Computed values

According to DFT (PBE), PdNiZn₂ intermetallic (P4/mmm) (-1.6% strain applied along the [110] axis) has a calculated energy gap of 0.00 eV.
At the r2SCAN meta-GGA level, B₃N₂As (P6₃/mmc) shows a calculated energy gap of 0.00 eV.
At the HSEsol level, the calcium titanium oxide CaTiO₃ (R3m) shows a calculated energy gap of 3.78 eV. Experiment gives CaTiO3 (perovskite, Pnma) a band gap of 3.5 eV (approximate).
According to PBE0, CuBiO2 (P3m1) has a calculated energy gap of 2.82 eV.